Calculated properties

Formula  Symmetry  Theory  Remark  Magnetic moment [μ_B/atom]
vuagnatite (CaAlSiO$_{5}$H)  -  r2SCAN meta-GGA  -  0.00
orthorhombic ZnAgMg  Imma  DFT (PBEsol)  -  0.00
Zn(CN)2  P-43m  HSE06 hybrid DFT  -  0.00
Ta2CN  R-3m  r2SCAN meta-GGA  -  0.00
hexagonal PbIrRbH$_{6}$  P6$_{3}$mc  r2SCAN meta-GGA  -  0.00
hexagonal Lu$_{2}$CBi  P6$_{3}$/mmc  r²SCAN+rVV10  -  0.00
triclinic TlGe$_{3}$AsSe$_{5}$  P1  r²SCAN+rVV10  -  0.00
hexagonal TaNaTe$_{2}$  P6$_{3}$/mmc  HSE06+D3  -  0.00
orthorhombic AlTl$_{2}$CuP$_{2}$  Ibam  r²SCAN+rVV10  -  0.00
tetragonal Ga$_{3}$Li  I4/mmm  DFT (PBE)  -  0.00
triclinic CaZnS$_{4}$C$_{4}$N$_{4}$  P1  r2SCAN meta-GGA  -  0.00
YbMg2  Fd-3m  r2SCAN meta-GGA  -  0.00
rhombohedral GaO$_{2}$H  R3m  r²SCAN+rVV10  -  0.00
trigonal CdCs$_{4}$C$_{16}$  P$\bar{3}$m1  DFT (PBEsol)  -  0.00
Zr3Ru3As2P  P-62m  r2SCAN meta-GGA  -  0.00
hexagonal Zr$_{2}$AsN  P6$_{3}$/mmc  r2SCAN meta-GGA  -  0.00
monoclinic CoSr$_{2}$O$_{3}$  C2/m  r2SCAN meta-GGA  the magnetic order is undecided  0.33
GaPSeS3  P1  r²SCAN+rVV10  -  0.00
SrSn3Se4  R3m  r²SCAN+rVV10  -  0.00
Rb4HgP2  R-3m  r²SCAN+rVV10  -  0.00
monoclinic BeHg$_{2}$BiF$_{7}$  Cc  HSE06 hybrid DFT  -  0.00
hexagonal Bi$_{3}$NiZr$_{5}$  P6$_{3}$/mcm  r²SCAN+rVV10  -  0.00
cubic AlAuSr  P2$_{1}$3  r2SCAN meta-GGA  -  0.00
tetragonal AlHg$_{2}$AgS$_{4}$  I$\bar{4}$2m  r2SCAN meta-GGA  -  0.00
Zr2AuIn  I4/mmm  DFT (PBEsol)  -  0.00
rhombohedral Tl$_{6}$Si$_{2}$O$_{7}$  R$\bar{3}$  DFT-LDA  -  0.00
trigonal Al$_{8}$CdAg  P3m1  DFT (PBEsol)  -  0.00
rhombohedral Cu$_{3}$Na$_{2}$CsAs$_{2}$  R$\bar{3}$m  r²SCAN+rVV10  -  0.00
Zn5Zr2Se4Cl10  P2  HSE06+D3  -  0.00
cubic TlNa$_{3}$Br$_{3}$Cl  Pm$\bar{3}$m  r²SCAN+rVV10  -  0.00
monoclinic Ti$_{2}$AlLiN$_{4}$  P2/m  r2SCAN meta-GGA  -  0.00
orthorhombic ZrAuTe$_{5}$  Cmcm  r²SCAN+rVV10  -  0.00